DFT results

When Sc3Te2Se2 (C2/m) is calculated with r2SCAN+rVV10, the Se 4p electron count per atom (filled states) is 4.7 and the barycentre of the filled part of the Se 4p band referenced to the Fermi energy is -4.04 eV. When TlCu2NbS4 (Ama2) is calculated with r2SCAN meta-GGA, the S 3p electron count per atom (filled states) is 4.6 and the centroid of the occupied S 3p PDOS (E_VBM = 0) is -3.11 eV. When RbBr6Cl (P1) is calculated with r2SCAN+rVV10, the Rb 4p electron count per atom (filled states) is 6.0, the centroid of the occupied Rb 4p PDOS (E_VBM = 0) is -9.51 eV, the Br 4p electron count per atom (filled states) is 5.1, the centroid of the occupied Br 4p PDOS (E_VBM = 0) is -1.91 eV, the Cl 3p electron count per atom (filled states) is 5.3 and the centroid of the occupied Cl 3p PDOS (E_VBM = 0) is -1.94 eV. We ran r2SCAN meta-GGA on CaAl2Sb2O7 (R32) and found that its Al 3p electron count per atom (filled states) is 0.7, its centroid of the occupied Al 3p PDOS (E_VBM = 0) is -3.66 eV, its Sb 5s electron count per atom (filled states) is 1.4, its centroid of the occupied Sb 5s PDOS (E_VBM = 0) is -5.80 eV, its Sb 5p electron count per atom (filled states) is 1.6 and its centroid of the occupied Sb 5p PDOS (E_VBM = 0) is -3.22 eV. We ran r2SCAN meta-GGA on KBa2ReN4 (P2_1) and found that its K 3p electron count per atom (filled states) is 6.0, its centroid of the occupied K 3p PDOS (E_VBM = 0) is -13.56 eV, its Ba 5p electron count per atom (filled states) is 5.9, its centroid of the occupied Ba 5p PDOS (E_VBM = 0) is -11.70 eV, its Re 5d electron count per atom (filled states) is 4.5 and its centroid of the occupied Re 5d PDOS (E_VBM = 0) is -3.65 eV. When La2AcGaN4 (Cmcm) is calculated with r2SCAN meta-GGA, the N 2p electron count per atom (filled states) is 4.0 and the centroid of the occupied N 2p PDOS (E_VBM = 0) is -1.66 eV. We ran r2SCAN meta-GGA on Ca3MgPd3 (Cmcm) and found that its Pd 4d electron count per atom (filled states) is 9.7 and its barycentre of the filled part of the Pd 4d band referenced to the Fermi energy is -2.98 eV. We ran r2SCAN+rVV10 on Rb3NaAg2Sb2 (Pm) and found that its Rb 4p electron count per atom (filled states) is 6.0, its centroid of the occupied Rb 4p PDOS (E_VBM = 0) is -11.79 eV, its Ag 4d electron count per atom (filled states) is 9.9, its centroid of the occupied Ag 4d PDOS (E_VBM = 0) is -3.92 eV, its Sb 5s electron count per atom (filled states) is 1.7 and its centroid of the occupied Sb 5s PDOS (E_VBM = 0) is -8.12 eV. We ran r2SCAN+U+rVV10 on Mn2H2I7 (P1) and found that its Mn 3d electron count per atom (filled states) is 5.3, its barycentre of the filled part of the Mn 3d band referenced to the Fermi energy is -4.12 eV, its H 1s electron count per atom (filled states) is 0.7, its barycentre of the filled part of the H 1s band referenced to the Fermi energy is -5.19 eV, its I 5p electron count per atom (filled states) is 5.3 and its barycentre of the filled part of the I 5p band referenced to the Fermi energy is -1.89 eV. When Cs2Zn3NpF12 (R-3m) is calculated with r2SCAN+U, the Cs 5p electron count per atom (filled states) is 6.0, the centroid of the occupied Cs 5p PDOS (E_VBM = 0) is -6.84 eV, the Zn 3d electron count per atom (filled states) is 9.9, the centroid of the occupied Zn 3d PDOS (E_VBM = 0) is -3.66 eV, the Np 6d electron count per atom (filled states) is 1.2 and the centroid of the occupied Np 6d PDOS (E_VBM = 0) is -4.99 eV. When C28H40N4O4 (P-1) is calculated with r2SCAN+rVV10, the N 2p electron count per atom (filled states) is 3.3 and the centroid of the occupied N 2p PDOS (E_VBM = 0) is -5.49 eV. We ran r2SCAN meta-GGA on IrPtZn4Ge2 (P-6m2) and found that its Ir 5d electron count per atom (filled states) is 8.4, its barycentre of the filled part of the Ir 5d band referenced to the Fermi energy is -3.54 eV, its Pt 5d electron count per atom (filled states) is 9.1, its barycentre of the filled part of the Pt 5d band referenced to the Fermi energy is -4.65 eV, its Zn 3d electron count per atom (filled states) is 10 and its barycentre of the filled part of the Zn 3d band referenced to the Fermi energy is -7.88 eV.